First-principles data

Calculations on zinc blende AlN co-doped with 4.17% Ca and 2.08% V on the cation sites (fully relaxed, single Al45Ca2VN48 SQS) with HSE06 on r2SCAN+rVV10 geometries (remark: not checked against measurements) yield an energy relative to the wurtzite phase of 69.4 meV per formula unit. With HSE06 on r2SCAN+rVV10 geometries, we obtain for NaCl-type AlN with 4.17% Ca and 2.08% Ta substitution on the cation sublattice (fully relaxed, single Al45Ca2TaN48 SQS) (remark: the same calculation in r2SCAN+rVV10 missed its lab check) an energy relative to the wurtzite phase of 288.8 meV per formula unit.